Calculated properties

Compound, Case, Theory, Remark, Result
gas-phase oxidative addition Ir(C2H4)Cp + NH3 → IrH(C2H4)(NH2)Cp, -, ωB97M-V//ωB97X-D3(BJ), this method missed its lab check on activation energies, 298 K activation enthalpy for the singlet channel measured from the separated-reactant asymptote -6.6 kJ mol⁻¹
reaction TiI4(g) + SiH2Cl2(g) → Ti(SiHCl2)I3(g) + HI(g), -, r2SCAN-D4//ωB97X-D3(BJ), not checked against measurements, 298 K activation enthalpy for the singlet channel measured from the separated-reactant asymptote 196.9 kJ mol⁻¹
gas-phase reaction GeMe3(NiPr2) → GeHMe3 + iPrN=CMe2, -, ωB97M-V//PBE0-D3(BJ), not checked against measurements, Δ‡H at 298 K (one step) 294.5 kJ mol⁻¹; Gibbs free energy of activation at 298 K and 1 bar (one step) 295 kJ mol⁻¹; Gibbs free energy of activation at 500 K and 1 bar (one step) 296 kJ mol⁻¹; Gibbs free energy of activation at 700 K and 1 bar (one step) 297 kJ mol⁻¹
gas-phase reaction Al(OEt)3 → Al(OH)(OEt)2 + C2H4, -, ωB97M-V//PBE0-D3(BJ), not checked against measurements, Δ‡H at 298 K (one step) 265.1 kJ mol⁻¹; Gibbs free energy of activation at 298 K and 1 bar (one step) 261 kJ mol⁻¹; Gibbs free energy of activation at 500 K and 1 bar (one step) 258 kJ mol⁻¹; Gibbs free energy of activation at 700 K and 1 bar (one step) 254 kJ mol⁻¹
the gas-phase reaction CH2CCHC(CH2)OH → CH2CCCCH2 + H2O, -, CCSD(T)//PBE0-D3(BJ), the same calculation in ωB97M-V missed its lab check on main-group barriers, "one-step enthalpy of activation, 298 K 327.8 kJ mol⁻¹"
gas-phase silylation WH2Cp2 + SiH4 → WH(SiH3)Cp2 + H2, -, ωB97M-V//ωB97X-D3(BJ), not checked against measurements, 298 K activation enthalpy for the singlet channel measured from the separated-reactant asymptote 209.4 kJ mol⁻¹
gas-phase reaction SiMe3(OMe) + NH3 → SiMe2(NH2)(OMe) + CH4, -, r2SCAN-D4//PBE0-D3(BJ), not checked against measurements; the barrier from the reactants' complex may be much higher, "apparent enthalpy barrier of the single step at 298 K, relative to infinitely separated reactants 184.6 kJ mol⁻¹"
homogeneous gas reaction of MoOF4 with CO yielding MoF4 and CO2 by transfer of an oxygen atom, -, PW6B95-D3(BJ)//ωB97X-D3(BJ), the same calculation in ωB97M-V missed its lab check on activation energies, enthalpic barrier at 298 K from infinitely separated reactants along the triplet reaction path 292.2 kJ mol⁻¹
gas-phase reaction CH3C(O)OH + cyclo[CH2SiH2CH2SiH2] → CH3SiH2CH2SiH2OC(CH3)O, second reactant: a molecular model of a carbosilane ring of two Si; surface modeled: a low-k organosilicate, r2SCAN-D4//ωB97X-D3(BJ), not checked against measurements, 298 K activation enthalpy for the singlet channel measured from the separated-reactant asymptote 78.8 kJ mol⁻¹
the gas-phase reaction ZrCp(NMe2)3 + NH3 → ZrCp(NH2)(NMe2)2 + HNMe2, -, PBE0-D3(BJ), not checked against measurements; the barrier from the reactants' complex may be much higher, "apparent enthalpy barrier of the single step at 298 K, relative to infinitely separated reactants 19.0 kJ mol⁻¹; ΔS_act at 298 K, 1 bar (one step, reactants at infinite separation) -175 J/(mol K)"
formation of SiCl(CH3)2(N(CH3)2) and SiH3CH3 from SiCl(CH3)3 and SiH3N(CH3)2 by gas-phase ligand exchange, -, r2SCAN-D4//ωB97X-D3(BJ), not checked against measurements, 298 K activation enthalpy for the singlet channel measured from the separated-reactant asymptote 172.9 kJ mol⁻¹
the gas-phase reaction GeCl3(NHEt) → GeCl3(NH2) + C2H4, -, ωB97M(2)//PBE0-D3(BJ), not checked against measurements, Δ‡H at 298 K (one step) 303.2 kJ mol⁻¹